{"compound": "hydroxylated anatase TiO2(001), with 4.7 terminal OH per nm²", "system": "C atom (in C12H21O2Ti; bonded to 3 C and Ti; one of 5 alike) of the adsorbed product of the step O-H* + Ti(C5Me5)(OMe)3 → O-Ti(C5Me5)(OMe)2* + MeOH, coverage 0.78 per nm²", "method": "r2SCAN ΔSCF on r2SCAN+rVV10 geometries", "remark": "not checked against measurements; the real surface's full reconstruction is left out; the product may have lower forms", "core-level C 1s binding-energy shift (relative to C bonded to 3 C and Ti in gaseous Ti(C5Me5)(OMe)3) [eV]": 0.21, "initial-state part of the C 1s shift (relative to C bonded to 3 C and Ti in gaseous Ti(C5Me5)(OMe)3) [eV]": 1.05, "final-state (screening) part of the C 1s shift (relative to C bonded to 3 C and Ti in gaseous Ti(C5Me5)(OMe)3) [eV]": -0.84}
{"compound": "hydroxylated (-111) surface of monoclinic HfO₂ with 2.3 terminal and 2.3 bridging OH groups per nm²", "system": "C atom (bonded to N and 3 C; one of 2 alike) of intact adsorbed W(NtBu)2(NMe2)2, at a coverage of 0.57/nm²", "method": "r2SCAN ΔSCF on r2SCAN+rVV10 geometries", "remark": "not checked against measurements; at best metastable, as a reacted form is lower", "core-level C 1s binding-energy shift (relative to C bonded to N and 3 C in gaseous W(NtBu)2(NMe2)2) [eV]": 0.10, "initial-state part of the C 1s shift (relative to C bonded to N and 3 C in gaseous W(NtBu)2(NMe2)2) [eV]": 0.88, "final-state (screening) part of the C 1s shift (relative to C bonded to N and 3 C in gaseous W(NtBu)2(NMe2)2) [eV]": -0.78}